First-principles data

| Compound | Space group | System | Theory | Remark | Result |
|---|---|---|---|---|---|
| HfCoPdIn | F-43m | - | DFT-r2SCAN | - | density of states within about 0.4 eV of the Fermi level 0.334 states/eV per atom |
| Pt$_6$GeSi$_2$ | Cmmm | - | DFT-PBEsol | - | density of states within about 0.4 eV of the Fermi level 0.268 states/eV per atom; energy relative to the Fmmm order -3.549 meV/atom |
| Zr2WTi2C5 | R-3m | at 8 GPa | DFT-HSE06 | - | density of states within about 0.4 eV of the Fermi level 0.169 states/eV per atom |
| In$_7$AlAs$_8$ | Pmm2 | lattice parameters set to In$_7$AlSb$_8$ values | OFR2 | doubtful: a control may not isolate what it is meant to, or may not be quite as described | density of states within about 0.4 eV of the Fermi level 0.415 states/eV per atom |
| Ta$_{12}$RhAuSb$_2$ | Pmm2 | (001) plane strained biaxially by +1.6%, remaining dimensions unchanged | MS-B86bl | - | density of states within about 0.4 eV of the Fermi level 0.833 states/eV per atom |
| TiMo$_3$S$_2$Te$_6$ | P3m1 | 3 GPa | MVS | - | density of states within about 0.4 eV of the Fermi level 0.266 states/eV per atom |
| TaMo$_2$Si$_3$C$_6$ | P3m1 | - | N12-SX | - | density of states within about 0.4 eV of the Fermi level 0.267 states/eV per atom |
| VCoSi | Pnma | (010) biaxial strain, ε = +3% | r2SCAN-L | - | density of states within about 0.4 eV of the Fermi level 0.734 states/eV per atom |
| Mn$_3$Pt$_4$Ni$_4$ | Immm | - | DFT-r2SCAN | not the ground state | density of states within about 0.4 eV of the Fermi level 0.841 states/eV per atom; spin polarisation near the Fermi level -19.77 %; largest spin moment on one atom 3.799 μB |
| carbon diselenide | P-3m1 | - | r2SCAN+rVV10 | - | density of states within about 0.4 eV of the Fermi level 0.537 states/eV per atom; energy relative to the P42/mnm structure 744.6 meV/atom |
| ZrVN2 | P3m1 | +1% biaxial strain in the (0001) plane | DFT-PBEsol | - | density of states within about 0.4 eV of the Fermi level 0.647 states/eV per atom; energy relative to the unstrained cell 2.706 meV/atom; mean in-plane stress, positive in tension 2.740 GPa |
| CoAu$_2$CuBi$_2$ | C2/m | - | DFT-PBEsol | - | density of states within about 0.4 eV of the Fermi level 0.694 states/eV per atom; largest spin moment on one atom 1.083 μB |
| PdAg$_2$Cu$_3$Sn$_6$ | P3m1 | - | rSCAN | - | density of states within about 0.4 eV of the Fermi level 0.347 states/eV per atom |
| CuSn$_2$O$_3$ | P4mm | - | r2SCAN+D3(BJ) | - | density of states within about 0.4 eV of the Fermi level 0.240 states/eV per atom |
| Ga$_5$AlN$_3$As$_3$ | Cm | - | DFT-r2SCAN | - | density of states within about 0.4 eV of the Fermi level 0.041 states/eV per atom |
| Y$_4$GeBiSe$_2$ | Imma | (001) biaxial strain, ε = -3% | optPBE-vdW | - | density of states within about 0.4 eV of the Fermi level 0.285 states/eV per atom |
| CaLa3Pd2Si2 | P1 | - | DFT-r2SCAN | - | density of states within about 0.4 eV of the Fermi level 0.641 states/eV per atom |
| Ga$_4$B$_2$P$_5$Sb | P3m1 | - | rMS-RPBEl | - | density of states within about 0.4 eV of the Fermi level 0.117 states/eV per atom |
| PdPt$_3$Se$_8$ | R-3 | (0001) biaxial strain, ε = +0.8% | DFT-PBEsol | - | density of states within about 0.4 eV of the Fermi level 0.593 states/eV per atom; energy relative to the unstrained cell 1.162 meV/atom; mean in-plane stress, positive in tension 1.175 GPa |
| Mn$_5$Al$_6$ | Immm | - | DFT (LDA) | - | density of states within about 0.4 eV of the Fermi level 0.690 states/eV per atom; spin polarisation near the Fermi level -45.28 %; largest spin moment on one atom 2.790 μB |
| In2AlN2P | P3m1 | - | DFT-r2SCAN | - | density of states within about 0.4 eV of the Fermi level 0.049 states/eV per atom |
| VPt$_2$S$_6$ | R-3 | without spin polarization | mBEEF | - | density of states within about 0.4 eV of the Fermi level 0.758 states/eV per atom |
| HfSn3S7Te | P3m1 | - | SOGGA | - | density of states within about 0.4 eV of the Fermi level 0.181 states/eV per atom |
| RuWMoO$_8$ | Cm | (100) biaxial strain, ε = +1.5% | mTASK | - | density of states within about 0.4 eV of the Fermi level 0.187 states/eV per atom |